DFT results

DFT-r2SCAN run on ZrNbAl6 (No. 123) finished: compression modulus = 122 GPa
DFT-r2SCAN run on Fe5Ir3 (No. 65) finished: compression modulus = 236 GPa
DFT-r2SCAN run on MoSi2-type FeAl2 finished: compression modulus = 126 GPa
DFT-r2SCAN run on palmierite-type Ba3Nb2O8 finished: compression modulus = 74 GPa
r2SCAN+rVV10 run on Ga4AlAs5 (No. 160) finished: compression modulus = 76 GPa
DFT-r2SCAN run on wurtzite ZnSe (P63mc) finished: compression modulus = 65 GPa [measured: ZnSe (zincblende, F-43m): bulk modulus = 62.4 GPa]
DFT-r2SCAN run on Ga2GeTe (I-42d) finished: compression modulus = 53 GPa
DFT-r2SCAN run on Hf4CN2 (No. 12) finished: compression modulus = 220 GPa